Calculated properties

Calculations on the adsorption system SiHOC(CH$_3$)(CHC(CH$_3$)(O)) on platinum (111) with rev-vdW-DF2 yield a net Bader charge on the adsorbate of 0.97 e, a work function change on adsorption (one adsorbate per 1.29 nm²) of -0.97 eV and a highest harmonic wavenumber of the adsorbate of 3059 cm-1. With rev-vdW-DF2, we obtain for CH2CH2OH adsorbed on Ru(0001) precovered with 0.6 cymene per nm² (1.59 nm² cell, cymene: p-cymene) a net Bader charge on the adsorbate of -0.27 e, a work function change on adsorption of -0.29 eV and a highest harmonic wavenumber of the adsorbate of 3515 cm-1. Calculations on AlI$_3$(ads) on (Al,Sc)-terminated Al$_3$Sc(111) with Cl preadsorbed at 8.6 nm⁻² (in-plane cell area 1.16 nm²) with rev-vdW-DF2 yield a net Bader charge on the adsorbate of 0.13 e, a work function change on adsorption of 0.49 eV and a highest harmonic wavenumber of the adsorbate of 393 cm-1. Calculations on atomic chlorine adsorbed on the Si-terminated (110) surface of Mo$_3$Si with 7.4 preadsorbed bromine atoms per nm² (in-plane cell area 1.35 nm²) with rev-vdW-DF2 yield a net Bader charge on the adsorbate of -0.71 e, a work function change on adsorption of 0.02 eV and a highest harmonic wavenumber of the adsorbate of 289 cm-1. Calculations on SiH3CH3 adsorbed on Si-terminated tetragonal WSi2(112) precovered with 4.8 CH3 per nm² (1.24 nm² cell) with rev-vdW-DF2 yield a net Bader charge on the adsorbate of 0.00 e, a work function change on adsorption of -0.09 eV and a highest harmonic wavenumber of the adsorbate of 3029 cm-1.